Y2PtAs2 (space group R-3m) | r2SCAN meta-GGA | bulk elastic modulus 103 GPa
Cu2MgSnS4 (space group I-42m) | r2SCAN+rVV10 | bulk elastic modulus 74 GPa